compound; system; method; remark; log10 of the uptake rate on Ru(0001) over that on Si3N4 (150 °C); log10 of the uptake rate on Ru(0001) over that on Si3N4 (250 °C); log10 of the uptake rate on Ru(0001) over that on Si3N4 (350 °C)
pristine Ru(0001) compared with an amorphous Si3N4 surface carrying 4.3 NH2 and 4.3 NH groups per nm²; "initial uptake of tetrakis(dimethylamido)titanium after the inhibitor (dimethylamino)trimethylsilane (100 Pa; a layer with a one-molecule gap in each cell wherever it stays), precursor at 10 Pa"; transition-state theory on rev-vdW-DF2//r2SCAN+rVV10 (no better than guessing on published processes); "this method missed its lab check on sticking probabilities; first steps on ideal surfaces, not a film's selectivity; one patch of a glass that a learned potential made; the slab has a lower form; this approach missed its lab check on selectivity; uptake on Ru(0001) may be too high"; 4.9; 5.5; 5.9